uncovered cubic TaN(100) in a distorted form, reaction aniline → NHPh* + H* (by N-H scission, with the H going to the surface's N), surface cell area 1.54 nm² by r²SCAN+rVV10 (remark: a structure isn't fully relaxed; the ideal slab's distortion is peculiar to this cell) → QTAIM charge of the reacting Ta atom at the transition state 1.89 e, QTAIM charge of the reacting H atom at the transition state 0.49 e